First-principles data

The (11-20) surface of Mn4NiAuN2 (P-6m2) (4.2 Å film) was studied in GGA-PBEsol (remark: doubtful), where its surface energy equals 1.97 J/m^2.
Within PET-OMat-S (machine-learned potential), a (100)-oriented YRuZn$_{2}$ surface (I4/mmm) (d$_{slab}$ = 4.0 Å) is found to have a surface energy of 0.88 J/m^2.
Within GGA-PBEsol, a (010)-oriented HfGeSi$_{2}$O$_{8}$ surface (Cmm2) (d$_{slab}$ = 9.5 Å) is found to have a surface energy of 1.17 J/m^2.
Within GGA-PBEsol, the (10-11) surface of Li6UO6 (R-3m) (5.2 Å film) is found to have a surface energy of 0.48 J/m^2.
Within WC, the (100) surface of Sr2Ca2Bi2S (I4/mmm) (7.8 Å film) (remark: doubtful: it includes the strain energy of another functional's geometry) is found to have a surface energy of 0.76 J/m^2.
The (11-20) surface of Ba2AuO2Br (R-3m) (4.3 Å film) was studied in SevenNet-l3i5 (machine-learned potential), where its surface energy equals 0.35 J/m^2.
a (010)-oriented Y$_{5}$ZrSb$_{6}$ surface (C2/m) (d$_{slab}$ = 6.4 Å) was studied in HSE (remark: doubtful: it includes the strain energy of another functional's geometry), where its surface energy equals 1.17 J/m^2.
Within MACE-MPA-0 (machine-learned potential), a (001)-oriented LaFeF$_{6}$ surface (Fm$\bar{3}$m) (d$_{slab}$ = 4.3 Å) is found to have a surface energy of 0.77 J/m^2.
Within r²SCAN, a (110)-oriented La$_{2}$YCu$_{3}$O$_{6}$ surface (C2/m) (d$_{slab}$ = 3.6 Å) (remark: doubtful: it includes the strain energy of another functional's geometry) is found to have a surface energy of 0.82 J/m^2.
a (11$\bar{2}$0)-oriented MgCd$_{4}$S$_{5}$ surface (R3m) (d$_{slab}$ = 8.2 Å) was studied in LDA (remark: doubtful: it includes the strain energy of another functional's geometry), where its surface energy equals 0.61 J/m^2.
Within optB86b-vdW, a (110)-oriented WFe$_{2}$Al surface (P4/mmm) (d$_{slab}$ = 16.1 Å) (remark: doubtful: it includes the strain energy of another functional's geometry) is found to have a surface energy of 2.68 J/m^2.
Within BEEF-vdW, a (11$\bar{2}$0)-oriented Ba$_{2}$PtSi surface (R3m) (d$_{slab}$ = 8.6 Å) (remark: doubtful: it includes the strain energy of another functional's geometry) is found to have a surface energy of 0.52 J/m^2.
a (11$\bar{2}$0)-oriented Ru$_{2}$PtNi surface (R3m) (d$_{slab}$ = 4.0 Å) was studied in r²SCAN, where its surface energy equals 2.57 J/m^2.
Within HSE12s, a (001)-oriented HfPtPd$_{2}$ surface (Cmcm) (d$_{slab}$ = 4.6 Å) (remark: doubtful: it includes the strain energy of another functional's geometry) is found to have a surface energy of 1.65 J/m^2.
a (010)-oriented HgZnS$_{2}$ surface (Pna2$_{1}$) (d$_{slab}$ = 15.9 Å) was studied in r²SCAN+SOC (remark: doubtful: it includes the strain energy of another functional's geometry), where its surface energy equals 0.33 J/m^2.
Within SOGGA, a (110)-oriented Ti$_{3}$Fe$_{4}$Ga surface (P4/mmm) (d$_{slab}$ = 6.2 Å) (remark: doubtful: it includes the strain energy of another functional's geometry) is found to have a surface energy of 2.76 J/m^2.